formula, case, method, remark, result
bare (100) face of Si with tilted dimers in p(2×2) periodicity, "one impact of a neutral 25 eV Ar atom, tilted 55° from normal incidence, impact parameter 0.80 Å relative to the outermost Si and 1.31 Å relative to Si 1.4 Å under the top, 0 K, depth referenced to the highest host atom (negative above)", r2SCAN molecular dynamics, "one trajectory, not a mean", instantaneous projectile kinetic energy (t = 43.6 fs) 10.14 eV; instantaneous projectile kinetic energy (t = 72.8 fs) 9.08 eV; instantaneous projectile kinetic energy (t = 102.1 fs) 9.47 eV; instantaneous projectile kinetic energy (t = 131 fs) 9.25 eV; instantaneous projectile kinetic energy (t = 160.1 fs) 9.41 eV
amorphous SiO2 with 1.4 free OH per nm², "one impact of a neutral 50 eV Ar atom, incident along the normal, aimed at a point 0.1 Å from the highest Si atom, on a line that passes 1.28 Å from O at the top and 1.96 Å from H 0.1 Å above the top, slab at 0 K, depths below the host's highest atom, negative above it", r2SCAN molecular dynamics, "one trajectory, not a mean; a learned potential made the glass", instantaneous projectile kinetic energy (t = 0.8 fs) 50.01 eV; instantaneous projectile kinetic energy (t = 5 fs) 49.85 eV; instantaneous projectile kinetic energy (t = 9.2 fs) 48.51 eV; instantaneous projectile kinetic energy (t = 13.6 fs) 42.39 eV; instantaneous projectile kinetic energy (t = 18.4 fs) 26.17 eV; instantaneous projectile kinetic energy (t = 20.9 fs) 12.27 eV